As vacancy in SbAs3Se6 (P21/m) (site 2e at 0.59 0.25 0.63) was studied in r2SCAN+rVV10 with HSE06 band edges, where its transition level ε(+1/-3) measured from the VBM equals 0.32 eV and its transition level ε(+1/-3) measured down from the CBM equals 0.62 eV.
Al on Ge's site in K4GeSe4 (P-43n) (site 6c at 0.25 0.5 0) was studied in r2SCAN+rVV10 with HSE06 band edges, where its transition level ε(+1/0) measured from the VBM equals 0.51 eV, its transition level ε(+1/0) measured down from the CBM equals 2.72 eV, its transition level ε(0/-1) measured from the VBM equals 0.98 eV and its transition level ε(0/-1) measured down from the CBM equals 2.25 eV.
Hf on Si's site next to P on Si's site in beta-Si3N4 (P63/m) was studied in r²SCAN (remark: some electrons of Hf_Si–P_Si(-5) may be the host's own; Hf_Si–P_Si(-5) may not be converged), where its transition level ε(-3/-5) measured from the VBM equals 4.64 eV.
Within HSE, O_P in MgSiP2 (Pna21) (site 4a at 0.05 0.61 0.36) is found to have a transition level ε(+1/0) measured from the VBM of 1.17 eV, a transition level ε(+1/0) measured down from the CBM of 1.38 eV, a transition level ε(0/-1) measured from the VBM of 1.39 eV and a transition level ε(0/-1) measured down from the CBM of 1.16 eV.